Calculated properties

- SiO2(101) (α-cristobalite, 4.9 single silanols/nm²), band of the rock of CH3 bonded to Si (the 3rd highest in wavenumber of 3 such; one mode per cell) at the reacting site before the step O-SiMe3* + MgCp2 → O-Mg(C5H5)* + Si(C5H5)Me3 (earlier: SiMe3(NMe2) binds at O-H and loses NMe2 as HNMe2), simulation cell of 1.6 nm²: rev-vdW-DF2 (remark: not checked against measurements; less sure, as it couples to atoms that were held) integrated IR absorption intensity per cell, polarised along the surface normal 0.0 km/mol